| crystal | space group | functional | remark | magnetization M [Bohr magnetons per atom] |
|---|---|---|---|---|
| HT-clinoenstatite MgSiO3 | - | r2SCAN | - | 0.0 |
| Er2Ti2O5S2 | No. 139 | r2SCAN | 4f moments left out | 0.0 |